Computed values

Calculations on the third first-order saddle point in the H2O2-driven aqueous oxidation of the Al-As bond of the AlAs cluster model AlCl2(H2O)-AsH2 (3 further explicit waters, etchant at 1 mol/L, multistep oxidation; at this point: 2 H transfers) with B3LYP-D4/C-PCM yield a Al-As distance (bond to the leaving group) of 2.753 Å and a magnitude of the imaginary frequency of 252 cm-1.

Calculations on the reaction intermediate for cleavage of the Al–As bond in AlCl2(H2O)-AsH2 (AlAs cluster model) by HBr in aqueous solution (3 further explicit waters, etchant at 1 mol/L, its parts already together, direct path with no adduct; at this point: with the bond whole and no new group other than water on the metal) with B3LYP-D4/C-PCM yield a Al-As distance (bond to the leaving group) of 2.674 Å.